Crystal	Case	Functional	Pore widening as mean in-plane displacement of the nearest C atoms away from the guest [Å]
one Xe atom on free-standing graphene with a ten-atom hole (two fused rings) whose 8 rim atoms each carry one H	saddle-point configuration for penetration	r2SCAN+rVV10	0.11